Computed values

optB88-vdW//rev-vdW-DF2 predicts that an adlayer of MoCp on Si-terminated hexagonal MoSi2(10-11) (slab area 1.07 × 10⁻¹⁴ cm² per cell) (remark: not checked against measurements) has a mean formation energy per adsorbate (0.9 per nm², against Mo(s), CH4(g) and H2(g)) of 4.26 eV, a mean formation energy per adsorbate (1.9 per nm², against Mo(s), CH4(g) and H2(g)) of 4.31 eV and a mean formation energy per adsorbate (2.8 per nm², against Mo(s), CH4(g) and H2(g)) of 4.36 eV. B3LYP-D4/C-PCM gives the first transition state in the aqueous cleavage of the Si-N bond of SiF3-N(SiH3)2 (a cluster model of silicon nitride) by HF with H3O⁺ (3 further explicit waters, etchant at 1 mol/L, its parts already together, associative path; at this point: Si-F forms and H transfer) a Si-N distance (bond to the leaving group) of 1.686 Å, a magnitude of the imaginary frequency of 100 cm-1, a Si-F distance (forming bond) of 2.387 Å and an angle between the forming bond and the bond to the leaving group of 82 degrees. ωB97X-D3(BJ) gives gaseous PHCl⁻ (singlet, anion of: chlorohydridophosphorus) a harmonic wavenumber (mode 1 of 3 in ascending order) of 416 cm-1, a harmonic wavenumber (mode 2 of 3 in ascending order) of 840 cm-1 and a harmonic wavenumber (mode 3 of 3 in ascending order) of 2349 cm-1. transition-state theory on rev-vdW-DF2//r²SCAN+rVV10 gives bis(ethylcyclopentadienyl)ruthenium adsorbed on a full inhibitor layer of ethanol (bound by EtOH + OH* → C2H5O* + H2O; 4.1 per nm²) on amorphous TiO2 with 4.1 OH per nm² (1.46 nm² cell, gas at 10 Pa) (remark: not checked against measurements; one patch of a glass that a learned potential made; with estimated vibrations) a log10 of the equilibrium fractional coverage by the intact molecule, ignoring reactions (250 °C) of -8.8. ωB97X-D3(BJ) gives the pre-reactive complex for the protonolysis reaction IrCl3 + HI → IrCl2I + HCl in the gas phase (triplet spin state) an entropy at 298 K and 1 bar relative to the separated reactants of -136.8 J/(mol K), a total Hirshfeld charge on the first reactant's atoms of -0.36 e and a net spin population on the first reactant's atoms of 1.95. DFT-HSE06 gives Co_Hf in monoclinic HfO2 (P21/c) a distance from the Co atom to its nearest neighbour, O (charge +1) of 1.83 Å, a displacement of the Co atom from the lattice site (charge +1) of 0.35 Å, a distance from the Co atom to its nearest neighbour, O (charge 0) of 1.86 Å, a displacement of the Co atom from the lattice site (charge 0) of 0.32 Å, a distance from the Co atom to its nearest neighbour, O (charge -1) of 1.90 Å and a displacement of the Co atom from the lattice site (charge -1) of 0.16 Å. transition-state theory on optB88-vdW//r²SCAN+rVV10 gives the reaction MoOF3* + H2 → MoHF3(OH)* on methylated amorphous SiO2 (a model of SiOCH), with 2.8 Si-CH3 and 1.4 OH per nm², carrying the product of O-H* + MoOF4 → O-MoOF3* + HF (1.45 nm² cell, gas at 10 Pa) (remark: not checked against measurements; one patch of a glass that a learned potential made; the adsorbed and transition states count from slightly different forms of the surface; the product can fall back, so it assumes a further step that takes 1 s; the reference surface relaxed to a lower form; the slab may have a lower form; with estimated vibrations) a log10 of the net rate per site in s⁻¹, ignoring competing reactions (150 °C) of -25.6, a log10 of the net rate per site in s⁻¹, ignoring competing reactions (250 °C) of -22.9, a log10 of the net rate per site in s⁻¹, ignoring competing reactions (350 °C) of -21.1 and a log10 of the net rate per site in s⁻¹, ignoring competing reactions (450 °C) of -19.8. r²SCAN+rVV10//rev-vdW-DF2 predicts that SiH2I2 on Co/Si-terminated CoSi(100) (remark: the same calculation in rev-vdW-DF2 missed its lab check; an adsorbate has partly split; some starts fell apart, so it may be short-lived; the slab's lower magnetic state isn't used) has an adsorption energy (negative if bound) of -2.73 eV and a formation energy (against HI(g), SiH4(g) and H2(g)) of -4.14 eV. DFT-r2SCAN predicts that an H atom (of a hydroxyl; nearest O at 0.988 and 1.76 Å; its O has Ga at 1.93 Å (which has 5 O), Zn at 2.05 Å (5 O)) at interstitial H (charge -1; as a hydroxyl; nearest metals Ga at 2.4 Å, Ga at 2.5 Å, Zn at 2.5 Å, Ga at 2.7 Å and Ga at 2.9 Å) in amorphous gallium-zinc oxide (1:1 Ga:Zn) (remark: such values missed their lab check, which had only other elements; a learned potential made the glass; metals trap two of the electrons, and in HSE06 such forms are almost never as stable as charge +1; includes a lasting rearrangement of the glass) has a quadrupole coupling C_Q of ²H of 0.221 MHz and a field-gradient asymmetry η of 0.05. CCSD(T)//ωB97X-D3(BJ) predicts that the gas-phase dissociation SiMe3(OMe) → SiMe2(OMe) + CH3 (remark: not checked against measurements) has a bond dissociation energy at 0 K of 3.98 eV. DFT-r2SCAN predicts that substitutional Bi solute on the W site at a coherent (112) twin boundary in cubic W (Im-3m) has a Bader charge of Bi (on the site nearest the fault plane) of -0.24 e, a distance from Bi to its nearest atom (on the site nearest the fault plane) of 2.834 Å, a Bader charge of Bi (far from the fault) of -0.24 e, a distance from Bi to its nearest atom (far from the fault) of 2.825 Å and a relaxation volume (far from the fault) of 6.3 Å³. rev-vdW-DF2 predicts that CCF adsorbed on the Ir(111) surface has a net Bader charge on the adsorbate of -0.40 e, a work function change on adsorption (one adsorbate per 1.03 nm²) of -0.21 eV and a highest harmonic wavenumber of the adsorbate of 1416 cm-1. DFT-PBEsol predicts that F on O's site next to a vacancy of O in rutile SnO2 (P42/mnm) (in the lowest form on its migration path) (remark: the pair may not be bound; a rival form or path lies close; not checked against measurements) has a relaxation volume (charge +3, Fermi level at the valence band top) of 2.1 Å³ and a relaxation volume (charge +3, Fermi level at the conduction band bottom) of 27.9 Å³. RPBE//rev-vdW-DF2 predicts that the dissociation of adsorbed CH3N(C)CH2CH(CH3)O into adsorbed CH3N(C)CH2CH(CH2)O and H on Ni(111) has an activation barrier from the adsorbed reactant of 1.49 eV. r²SCAN+rVV10//rev-vdW-DF2 gives the reaction tmm* + O* → CH2C(CH)CH2* + OH* on Ru(0001) (tmm: trimethylenemethane) (remark: not checked against measurements) a reaction energy (each species adsorbed separately) of 0.95 eV. ωB97X-D3(BJ) gives gaseous MoF5(NCO)⁻ (doublet, anion of: pentafluoro(isocyanato)molybdenum) (remark: a structure keeps a stray imaginary mode) a zero-point energy of 0.631 eV. DFT-PBEsol gives the band of the wag of NH2 bonded to Si (one mode per cell) at the reacting site after the step NH3(g) → NH2* + H* (at the two atoms of one dimer (bare Si and bare Si)) on clean Si(001)-2×1 (2.4 nm² cell) (remark: not checked against measurements; the product may have lower forms; rough, from few k-points) an infrared intensity (per cell, summed over both in-plane directions) of 110 km/mol. HSE06 on r²SCAN geometries predicts that an O atom (bonded to 2 In and 1 Zn; to 2 In and 2 Zn without the defect; 3.78 Å from the defect) at interstitial H (charge +1; as a hydroxyl; nearest metals Zn at 2.3 Å, Zn at 2.4 Å, Ga at 2.5 Å, In at 2.9 Å and In at 2.9 Å) in amorphous indium gallium zinc oxide with an atomic ratio of In:Ga:Zn = 2:1:3 (remark: such values missed their lab check; a learned potential made the glass) has a quadrupole coupling C_Q of ¹⁷O of 3.70 MHz. HSE06 (partly with r²SCAN force constants) + T-matrix and Boltzmann transport gives Au_In in rhombohedral ZnInGaO4 (R3m) (orientationally averaged, ordered configuration, 1×10²⁰ cm⁻³ defects in the +2 charge state, without scattering by free carriers) (remark: the same calculation in r2SCAN missed its lab check on dopants that give free carriers; the defect's scattering is probably a little low; the change in the bonds probably reaches beyond the atoms calculated; the real, disordered material conducts heat much less well) a lattice thermal conductivity at 300 K (free paths limited by boundaries to 20 nm) of 5.12 W/(m K), a lattice thermal conductivity at 300 K (free paths limited by boundaries to 100 nm) of 8.74 W/(m K) and a lattice thermal conductivity at 300 K (free paths limited by boundaries to 1000 nm) of 14.7 W/(m K). DFT-r2SCAN predicts that regular Si-Si bond near the SiO2/Si(001) interface (0.2 Å into the amorphous SiO2 from interface 2, total charge +1, reaction: Si-H-Si → Si-Si + H on a nearby anion) (remark: one path at one site in one model; the products have a lower arrangement; only H's modes are counted; not checked against measurements) has a zero-point correction to the forward barrier (with hydrogen) of -0.101 eV, a zero-point correction to the forward barrier (with deuterium) of -0.072 eV, a zero-point correction to the reverse barrier (with hydrogen) of -0.181 eV, a zero-point correction to the reverse barrier (with deuterium) of -0.128 eV, a zero-point correction to the reaction energy (with hydrogen) of 0.079 eV and a zero-point correction to the reaction energy (with deuterium) of 0.056 eV. ωB97X-D3(BJ) gives an intermediate of the gas-phase ligand exchange Ni(CH2CHCH2)Cp + AlCl3 → Ni(CH2CHCH2)Cl + AlCpCl2 (singlet, both breaking and forming bonds present) (remark: spin-contaminated) a Al-C distance (bond that the reaction forms) of 2.03 Å and a Al-C Mayer bond order (bond that the reaction forms) of 0.94. DFT (LDA) predicts that Te-doped monoclinic ZrO2 (P21/c) with 12.5% of cation sites substituted (σ = 0, single SQS configuration, Zr28Te4O64) (remark: not checked against measurements) has a mean optical permittivity of 5.61. PBEsol + Kubo-Greenwood gives randomly placed Al vacancies in Ru2Al3 (I4/mmm) (6.0 per 100 lattice sites, or 10% of the Al sites, atoms at rest, averaged over directions) (remark: not checked against measurements) a residual resistivity of 92.6 μΩ cm and a residual resistivity per defect concentration of 15 μΩ cm per % of sites. r²SCAN+rVV10//rev-vdW-DF2 predicts that solid Ti(C14H24N)(C7H7) (C14H24N has SMILES Cc1c(C(C)(C)C)[n-]c(C(C)(C)C)c1C, C7H7 has SMILES C1=CC=C[CH-]C=C1) (molecular crystal, space group P212121, 4 formula units per primitive cell, hypothetical packing copied from the Zr analogue) (remark: the same calculation in rev-vdW-DF2 missed its lab check on differences between like compounds) has a static sublimation energy (no vibrations) of 129.4 kJ/mol and a sublimation enthalpy at 298 K (estimated as the static energy minus 2RT) of 124.4 kJ/mol.